{"formula": "Si(100)-(2×1), with one H on each dimer atom", "case": "etch step H2O2(g) → H2O (near the surface, with no covalent bond to it) + O (on the site's own Si and its neighbour Si), with the surface's Si-Si parted (the first reaction of H2O2 near the Si-H end group's bond of (*Si)2(*SiH)SiH), 1.18 nm² cell", "xc": "transition-state theory on HSE06-D3(BJ)//r2SCAN+rVV10", "remark": "r2SCAN+rVV10 missed its lab check on barriers; another bond may react more easily", "log10 of the rate per empty site in s⁻¹ for gas-phase reactant at 1 Torr crossing the barrier at 25 °C": -14.0, "log10 of the rate per empty site in s⁻¹ for gas-phase reactant at 1 Torr crossing the barrier at 250 °C": -6.9, "log10 of the rate per empty site in s⁻¹ for gas-phase reactant at 1 Torr crossing the barrier at 600 °C": -2.9, "log10 of the rate constant (s⁻¹) from the adsorbed state at 25 °C": -7.6, "log10 of the rate constant (s⁻¹) from the adsorbed state at 250 °C": 1.0, "log10 of the rate constant (s⁻¹) from the adsorbed state at 600 °C": 5.6}
{"formula": "a-SiO2 (4.1 OH/nm²)", "case": "etch step (*O)2SiCl2 + HF(g) → (*O)SiCl2F + *OH (HF breaking the Si-O back bond; once the site has reacted with 1 HCl), Si site, starting coordination 2 O (1.60, 1.61 Å) + 2 Cl (2.02, 2.04 Å), rupture of the 1.61 Å bond, lateral cell area 1.45 nm²", "xc": "transition-state theory on HSE06-D3(BJ)//r2SCAN+rVV10 with a CCSD(T) cluster correction", "remark": "r2SCAN+rVV10 missed its lab check on barriers; one patch of a glass that a learned potential made; one site of one small amorphous model; the surface is metastable, as it has a lower form", "log10 reaction rate (s⁻¹ per free site, from gas, 1 Torr, 25 °C)": -14.9, "log10 reaction rate (s⁻¹ per free site, from gas, 1 Torr, 250 °C)": -7.5, "log10 reaction rate (s⁻¹ per free site, from gas, 1 Torr, 600 °C)": -3.6, "log10 of the rate constant in s⁻¹ for reaction from the adsorbed state at 25 °C": -14.6, "log10 of the rate constant in s⁻¹ for reaction from the adsorbed state at 250 °C": -3.2, "log10 of the rate constant in s⁻¹ for reaction from the adsorbed state at 600 °C": 2.9}